Simulation summary

- Ag1 Cu1 Zn1 in Imm2, no. 44: r²SCAN reflectivity (450 nm) 54 %, reflectivity (550 nm) 92 %, reflectivity (633 nm) 94 %, reflectivity (650 nm) 94 %
- As1 Rh5 Zr2 in Pbam, no. 55: r²SCAN ħω_p 0.66 eV, root mean square (RMS) electron velocity on the Fermi surface 2.68 ×10⁵ m/s, ρ_0 × λ 359 ×10⁻¹⁶ Ω m², plasma frequency along the direction where it is lowest 0.56 eV, largest principal plasma frequency 0.79 eV, product of resistivity and electron mean free path along the most favourable axis 246 ×10⁻¹⁶ Ω m²
- Ga1 Ge3 Ir4 Y2 in P-4m2, no. 115: r²SCAN density of states at the Fermi energy including spin-orbit interaction 0.49 per eV per atom
- As1 Bi1 Sr2 Zn1 in Cmc21, no. 36: r2SCAN+rVV10 C44 22.1 GPa, C55 25.0 GPa, C66 29.8 GPa
- YCdInS4 in Imma: r²SCAN Cd–S nearest-neighbor distance 2.53 Å, In–S nearest-neighbor distance 2.65 Å, Y–S nearest-neighbor distance 2.71 Å
- Ni2Rh4Zn in C2/m: r²SCAN mean Ni Bader volume 10.6 Å³, mean Rh Bader volume 14.7 Å³, mean Zn Bader volume 10.4 Å³
- fluorite-type CoF2: r2SCAN+U avg. Bader charge (Co) 1.57 e, avg. Bader charge (F) -0.78 e
- Ag1 Pd7 Pt4 in P-3m1, no. 164: r²SCAN d(log moment)/d(log volume) 6.94, bulk modulus (K) 198 GPa
- Au1 Br1 S3 in P1, no. 1: r2SCAN+rVV10 V_zz(Br) 33.3 ×10²¹ V/m², (V_xx − V_yy)/V_zz at the Br site 0.13, absolute value of the nuclear quadrupole coupling constant of bromine 248 MHz, highest-frequency Br NQR line 125 MHz
- Hf1 Pd9 Y2 in P4/mmm, no. 123: r²SCAN atomic volume 16.7 Å^3/atom
- B4 Er1 Rh4 in I41/acd, no. 142: r²SCAN N_5d(E_F) of Er in states/(eV·Er atom) 0.41, N_4d(E_F) of Rh in states/(eV·Rh atom) 0.70, N_2p(E_F) of B in states/(eV·B atom) 0.29
- Ba1 Br1 H1 O1 in Pnma, no. 62: GW (G0W0@r2SCAN) calculated E_g^dir 7.03 eV, quasiparticle renormalization factor Z at the VBM 0.79, CBM quasiparticle weight Z 0.86, bandgap calculated with spin–orbit coupling (SOC) 6.95 eV, calculated minimum vertical band gap in the presence of SOC 6.95 eV
- Ba1 F6 In1 Li1 in P-31c, no. 163: r²SCAN mean Li Bader volume 3.0 Å³, mean Ba Bader volume 26.2 Å³, mean In Bader volume 11.2 Å³, mean F Bader volume 16.7 Å³
- Sc1 Zr8 in I4/mmm, no. 139: r²SCAN avg. Bader charge (Sc) 1.16 e, avg. Bader charge (Zr) -0.14 e
- NiRhNbO6 in P42nm: r²SCAN avg. spin mag. moment per Ni (own + induced) 1.73 Bohr magnetons, avg. spin mag. moment per Rh (own + induced) 1.49 Bohr magnetons
- CuAu3F9 in C2221: r2SCAN shifted to the HSE06 gap calculated optical absorption onset relative to E_g 0.03 eV, optical absorption edge at 10 μm⁻¹ (direct transitions only) 2.49 eV, theoretical maximum power conversion efficiency of a 0.5 μm thick solar cell from direct absorption 23.1 %
- La1 Ni1 Pd1 Sb2 in P4/nmm, no. 129: r²SCAN absorption cross section per unit volume of a small sphere in water from 400 to 700 nm 18 μm²/μm³, absorption cross section per unit volume of a small sphere in water from 700 to 1350 nm 7.3 μm²/μm³
- PuIr4B4 in P42/n: r²SCAN V_zz(B) 1.36 ×10²¹ V/m², (V_xx − V_yy)/V_zz at the B site 0.70, absolute value of the nuclear quadrupole coupling constant of boron 1.33 MHz, highest-frequency B NQR line 0.719 MHz
- Al1 Au2 In1 Zr2 in Pm, no. 6: r²SCAN calculated minimum vertical band gap in the presence of SOC 0.61 eV
- La2FeIr4P3 in P-4m2: r²SCAN C11 286 GPa, C12 137 GPa, C13 130 GPa, C33 307 GPa, C44 100 GPa, C66 98.6 GPa
- Br10 Ir1 Tb6 in P-1, no. 2: r2SCAN+rVV10 (remark: 4f levels left out; 4f moments left out) bandgap pressure coefficient α_P -51.4 meV/GPa, calculated volume deformation potential of the band gap a_V 1.11 eV, calculated slope of the minimum direct gap vs. ln(V/V_0) 0.76 eV, d(log moment)/d(log volume) 0.25, bulk modulus (K) 21.6 GPa
- Bi4 Ge1 S7 in P-3m1, no. 164: r2SCAN+rVV10 occupation n_3p per S atom 4.6, mean energy of the filled sulfur 3p states measured from the valence band edge -2.56 eV
- C20H26FNO2 in P1: r2SCAN+rVV10 mean C Bader volume 8.9 Å³, mean H Bader volume 6.7 Å³, mean O Bader volume 15.7 Å³, mean N Bader volume 23.1 Å³, mean F Bader volume 16.1 Å³
- Pd1 S6 Ti3 in R-3, no. 148: r²SCAN mean interband ε″ (800–2500 nm) 20